Computed values

Crystal; Case; Theory; Remark; Result
dried amorphous SiO2, with strained, exposed Si and 1.4 free OH per nm²; O atom (bonded to C, and to Si of the surface) of intact adsorbed butanal, coverage 0.69 per nm²; r2SCAN on r2SCAN+rVV10 geometries; "one small patch, and a learned potential made the glass; the surface is metastable, as it has a lower form; at best metastable, as a reacted form is lower"; net Bader charge of the oxygen atom in the ground state -1.26 e
m-HfO2; complex formed by Si incorporated on the Hf sublattice and the O vacancy (Si_Hf–V_O), charge +2, on the O site with 3 Hf at 2.04 to 2.14 Å and the O site with 4 Hf at 2.14 to 2.25 Å, atom: O with 1 Si at 1.70 Å and 2 Hf at 2.14 to 2.66 Å, part of the defect; r²SCAN; -; net Bader charge on O in the ground state -1.52 e